* Si(110) with a SiO2 interlayer beneath HfO2, Si dangling bond (backed by three Si, a centre of the Pb family) near the interface, 0.6 Å into the Si from interface 4, the lower (110) face of Si against SiO2, total charge 0, reaction: Si• + H2 → Si-H + H: r²SCAN (remark: one path at one site in one model; the released atom ends up bonded, not free; the same calculation in HSE06 missed its lab check) Ea (forward) 0.88 eV, activation energy for the reverse reaction, Ea,r 0.83 eV, total-energy change from initial to final state 0.05 eV
* Ta in No. 229, Li_{i} migration: RPBE on r²SCAN geometries (remark: not checked against measurements) highest saddle-point energy along the Li diffusion path relative to bulk Li 3.97 eV
* initially bare ZrN(100) with 1.2 N per nm² removed and 2 O put in place of each, reaction N(surface) + O2(g) → 2 O(surface) + 1/2 N2(g), lateral cell area of 0.84 nm²: r²SCAN+rVV10 (remark: not checked against measurements) ΔEr averaged over coverage from 0 to this value -5.88 eV
* non-crystalline Ga2O3, O atom (neighbours Ga at 1.82 Å (which has 4 O), Ga at 1.86 Å (4 O), Ga at 1.95 Å (6 O); 3.97 Å from the defect) at interstitial H (charge -1; as H on metal; nearest metals Ga at 1.5 Å, Ga at 2.5 Å, Ga at 2.8 Å, Ga at 3.2 Å and Ga at 3.4 Å): r²SCAN (remark: not checked against measurements; a learned potential made the glass; usually not the lowest form at this charge; without the cell's charged background, about 0.2 eV higher per unit of positive charge; with the core hole its sign may differ) ΔEB(O 1s, initial state) with respect to the pristine-film O average -0.57 eV, initial-state contribution to the O 1s binding energy shift, referenced to the same atom with no defect present -0.80 eV
* gaseous In(PH3), name: (phosphine)indium: binary-encounter-Bethe (BEB) theory on G0W0 levels//ωB97X-D3(BJ) (remark: not checked against measurements) total electron-impact ionization cross section at 50 eV 11.1 Å², total electron-impact ionization cross section at 70 eV 10.9 Å², total electron-impact ionization cross section at 100 eV 10.1 Å², total electron-impact ionization cross section at 200 eV 7.62 Å², total electron-impact ionization cross section at 500 eV 4.43 Å², total electron-impact ionization cross section at 1000 eV 2.69 Å²
* 3C-SiC in No. 216, Mg substitutional on Si (MgSi), 3C polytype, charge 0, spin 1, about C3v symmetry, nucleus: Si with 4 C at 1.86 to 1.89 Å, 1.86 Å from the atom with the most spin, mean of 6 alike: r²SCAN on HSE06 geometries Voronoi spin population of the atom 0.003 electrons
* (101) surface of α-cristobalite SiO2 with 4.9 Q³ silanols/nm², band of the Si-O stretch of OH bonded to Si (mixed with the motion of the slab's own bonds; 3 modes per cell) at the reacting site after the step O-HfCl3* + O → O-HfOCl2* + Cl (earlier: HfCl4 binds at O-H and loses Cl as HCl), lateral cell size 1.6 nm²: GGA-PBEsol (remark: such values missed their lab check in r2SCAN+rVV10; the product may have lower forms) intensity-weighted mean harmonic frequency 973 1/cm
* sphalerite ZnTe, Sn substitutional on Zn (SnZn), ground-state structure at each charge state q: HSE (remark: not checked against measurements) formation energy change ΔE_form of the defect in charge state 0 for a -1.5% hydrostatic change in cell volume 130 meV, formation energy change ΔE_form of the defect in charge state 0 for a +1.5% hydrostatic change in cell volume -126 meV, strain-induced shift in formation energy under -2% in-plane biaxial strain on (001), charge state q = 0 147 meV, strain-induced shift in formation energy under +2% in-plane biaxial strain on (001), charge state q = 0 -167 meV, ΔE^f (q = 0, σ ∥ [110], ε = -1%) 32 meV, ΔE^f (q = 0, σ ∥ [110], ε = +1%) -47 meV
* amorphous In-Ga-Zn oxide (In:Ga:Zn = 2:1:3), In atom (bonded to 5 O; to 6 O without the defect; 2.36 Å from the defect) at an O vacancy (charge 0; the missing O was bonded to 2 In and 2 Zn; nearest metals In at 1.3 Å, Zn at 2.1 Å, In at 2.4 Å, Zn at 3.1 Å and Zn at 3.1 Å): r²SCAN (remark: not checked against measurements; a learned potential made the glass; with the core hole its sign may differ) ΔEB(In 1s, initial state) with respect to the pristine-film In average 0.04 eV, initial-state contribution to the In 1s binding energy shift, referenced to the same atom with no defect present 0.35 eV
* amorphous ternary oxide containing indium and zinc in a mole ratio of 1 to 2, O atom (bonded to 1 In and 3 Zn; 3.68 Å from the defect) at an O vacancy holding two H (charge 0; as two H on metals; the missing O was bonded to 1 In and 3 Zn; nearest metals Zn at 1.9 Å, Zn at 2.0 Å, In at 2.1 Å, Zn at 2.7 Å and Zn at 2.9 Å): r²SCAN (remark: such values missed their lab check; a learned potential made the glass; the sign means little, as η is near 1) oxygen-17 quadrupolar coupling C_Q 2.76 MHz, ηQ 0.97
* glassy Na2Si2O5, reaction Na-O + NH3 → Na-NH2 + H-O of one molecule with one Na-O bond, at the bond site of the lowest-energy saddle point identified: r²SCAN+rVV10 (remark: barely checked against measurements; a learned potential made the glass; probably about 0.2 eV too low, to judge by coupled cluster on molecules; the search is unsure in glasses with a metal) activation energy Ea from the lowest-energy pre-reaction state at the bond 0.98 eV
* oxygen monovacancy in the near-interface region of HfO2/SiO2 on (001) Si0.5Ge0.5 under Si-matched in-plane strain, 0.3 Å into the Si0.5Ge0.5 from interface 1, the upper (001) face of Si0.5Ge0.5 against SiO2, total charge +1, reaction: Si-H-Si → Si-Si + H on a nearby anion: r²SCAN + harmonic transition-state theory (remark: one path at one site in one model; the products have a lower arrangement; only H's modes are counted; no tunnelling; not checked against measurements) factor by which the reverse reaction is faster with hydrogen than with deuterium at 125 °C 4.6, factor by which the reverse reaction is faster with hydrogen than with deuterium at 400 °C 2.6
* chlorine transfer to the surface (SiHCl3* → SiHCl2* + Cl*) on Si-terminated NiSi2(111) with an initial Si adatom density of 15.6 nm⁻², simulation cell of 1.15 nm² in the surface plane: rev-vdW-DF2 (remark: the saddle is mainly another motion than the bond's breaking) Si-Cl separation at the saddle point for the dissociating bond 2.21 Å, magnitude of the TS imaginary frequency with the slab atoms held fixed 28 1/cm, transition-state net Bader charge of the adsorbate -0.50 e, ZPE difference between transition state and initial state -0.03 eV
* non-crystalline In–Ga–Zn oxide with [In]:[Ga]:[Zn] = 3:1:2, O atom (of a hydroxyl; neighbours In at 2.25 Å (which has 5 O), In at 2.27 Å (5 O), In at 2.51 Å (7 O); H at 0.979 Å; 0.98 Å from the defect) at interstitial H (charge +1; as a hydroxyl; nearest metals Zn at 2.5 Å, In at 2.5 Å, In at 2.8 Å, In at 2.9 Å and Ga at 2.9 Å), convolved with a 1 eV broadening function, energies calibrated on the observed peak of ZnO: r²SCAN with a full core hole (remark: such values missed their lab check; a learned potential made the glass) O K-edge XANES onset energy at σ = 0.25 Mb 532.72 eV, O K-edge XAS centroid (528–548 eV) 538.96 eV, O K-edge XANES peak energy (peak 1 of 2) 535.3 eV, energy of the 2nd of 2 peaks in the O K-edge XANES 538.9 eV
* O(2×2)/Ru(0001) surface with hcp-site O at 1/4 ML coverage, Cl atom (bonded to W, and to Ru of the surface; one of 2 alike) of intact adsorbed WCl5, coverage 0.99 × 10¹⁴ cm⁻²: r²SCAN ΔSCF on r²SCAN+rVV10 geometries (remark: not checked against measurements) Cl 2p3/2 binding energy shift relative to Cl bonded to H in gas-phase HCl (work function of the adsorbate-free surface added) -3.76 eV, Cl 2p3/2 BE shift, initial-state part (adsorbate-free surface WF added, reference: Cl bonded to H in gas-phase HCl) 0.53 eV, electronic relaxation part of the work-function-corrected chlorine 2p3/2 XPS shift vs. Cl attached to H in HCl vapour (Φ of the adsorbate-free surface added) -4.29 eV
* aqueous-phase scission of the scandium–oxygen bond in Sc(OH)F(H2O)-OSc(OH)2(H2O) (a molecular model for Sc2O3) by the OH⁻ ion, hydrolysis in 1 M etchant with 3 extra explicit solvent waters: LC-ωPBE-D3(BJ)/SMD//B3LYP-D4 (remark: this method missed its lab check; the change with temperature is unreliable; the metal has fewer neighbors than in many solids, so may react far more easily than its film; the metal may hold too few waters; ωB97M-V's barriers on metals are below measured ones; forms with a further bridge, which can be much lower, were left out) log10 k (Eyring, per bond, k in s⁻¹, 80 °C, 1 M etchant) 8.1
* amorphous InGaZnO4 (cooled at 3 K/ps), Ga atom (bonded to 5 O at 1.88 to 2.04 Å), defect-free, quenched sample 6: r²SCAN with semicore states (remark: such values missed their lab check; a learned potential made the glass; the sign means little, as η is near 1) gallium-71 quadrupolar coupling C_Q -14.5 MHz
* amorphous In-Ga-Zn oxide (In:Ga:Zn = 1:3:6), H atom (of a hydroxyl; nearest O at 0.984 and 1.87 Å; its O has Ga at 1.92 Å (which has 3 O), Zn at 2.09 Å (4 O), Zn at 2.11 Å (4 O)) at an O vacancy holding two H (charge +2; as one H on metal and a hydroxyl; the missing O was bonded to 1 Ga and 3 Zn; nearest metals Ga at 1.6 Å, Zn at 2.1 Å, Zn at 2.1 Å, Zn at 2.6 Å and In at 3.4 Å): r²SCAN (remark: such values missed their lab check, which had only other elements; a learned potential made the glass) NQCC C_Q for ²H 0.241 MHz, ηQ 0.05
* pristine Cu(111), surface Cu atom (bonded to 9 Cu, and to N of the adsorbate; 0.2 Å above the adsorbate-free surface's top heavy atom) beside intact adsorbed HNEtMe, coverage 1.14 × 10¹⁴ cm⁻²: PBEsol ΔSCF on r²SCAN+rVV10 geometries (remark: its lab check passed, but had no case like this) Cu 2p3/2 core-level binding energy (CLBE, Fermi-level reference, aligned to one measured peak) 932.49 eV, Cu 2p3/2 chemical shift referenced to the substrate's own Cu 2p3/2 line -0.32 eV
* (OH + H)/Si(100)-(2×1) (one pair per dimer, all OH on one side of the row), F atom (in F2S, which has no bond to the surface; bonded to S; one of 2 alike) of reacted SF4 (split into F2S (with no bond to the surface) and 2 × F (on Si)), coverage 0.85 × 10¹⁴ cm⁻²: r²SCAN ΔSCF on r²SCAN+rVV10 geometries (remark: not checked against measurements; the surface is metastable, as it has a lower form; other products may be lower; less sure, as electrons probably drifted into a level that the hole pulls down; a charge-transfer final state, so the main line may lie higher) F 1s core-level shift vs. the mean of the 4 F atoms bonded to S in gas-phase SF4 -2.47 eV, final-state (screening) contribution to the F 1s binding-energy shift relative to F bonded to S in gaseous SF4, averaged over 4 such atoms -2.29 eV
* GaSb in F-43m, in shear on (111) along [1-10], other stresses relaxed: r²SCAN linear-elastic shear modulus 28.6 GPa
* amorphous ternary oxide containing gallium and zinc in a mole ratio of 1 to 1, O atom (bonded to 2 Ga and 1 Zn; 2.20 Å from the defect) at an O vacancy holding one H (charge -1; as H on metal; the missing O was bonded to 2 Ga and 2 Zn; nearest metals Ga at 1.1 Å, Ga at 1.7 Å, Zn at 2.3 Å, Zn at 2.4 Å and Zn at 3.5 Å): r²SCAN (remark: not checked against measurements; a learned potential made the glass; metals trap two of the electrons; without the cell's charged background, about 0.2 eV higher per unit of positive charge; with the core hole its sign may differ) ΔEB(O 1s, initial state) with respect to the pristine-film O average 0.06 eV, initial-state contribution to the O 1s binding energy shift, referenced to the same atom with no defect present 0.26 eV
* oxygen vacancy with an added fluorine atom near the interface of orthorhombic Hf0.5Zr0.5O2(100) deposited on amorphous SiO2, 5.7 Å into the a-SiO2 from interface 1: TASK (remark: one site in one model; shallow levels aren't counted) equilibrium defect charge state for EF at the orthorhombic Hf0.5Zr0.5O2 VBM 1 e, stable charge q for EF at the CBM of orthorhombic Hf0.5Zr0.5O2 0.00 e
* reaction Ru(C6H6)(chd)* → Ru(cyclo[CH2CHCHCHCHCH])(C6H6)* + H* on Al-terminated RuAl(100) precovered with 1.2 chd per nm², 1.61 nm² cell, chd: 1,3-cyclohexadiene: rev-vdW-DF2 (remark: this method missed its lab check on clean surfaces' barriers) energy barrier for the surface reaction from the adsorbed initial state 1.39 eV, ETS relative to the gas-phase reactant 0.61 eV, ΔEa,app (covered − clean), with gas-phase reference states 0.48 eV